{"compound": "amorphous SiO2 with 4.1 OH/nm²", "system": "gain peak (mostly the bend of OH bonded to Si) in the infrared difference spectrum (after less before, reacting groups only, field normal to the surface, 20 cm-1 line width) of the step O-SiHCl2* + H2O → O-SiHCl(OH)* + HCl (earlier: SiHCl3 binds at O-H and loses Cl as HCl), 1.5 nm² supercell", "method": "r2SCAN+rVV10", "remark": "such values missed their lab check in r2SCAN+rVV10; one small patch, and a learned potential made the glass; the product may have lower forms", "harmonic frequency [1/cm]": 1223}
{"compound": "otherwise hydrogen-covered silicon (110) face", "system": "band of the Si-H stretch of SiH bonded to three Si (3 modes per cell) at the reacting site before the step SiHCl3(g) → SiHCl2* + Cl* (at two bonded surface atoms (bare Si and bare Si)), 1.3 nm² supercell", "method": "r2SCAN+rVV10", "intensity-weighted mean harmonic frequency [1/cm]": 2149, "anharmonic frequency (Morse estimate) [1/cm]": 2070, "harmonic frequency ω of the deuterated analog (D for H) [1/cm]": 1546}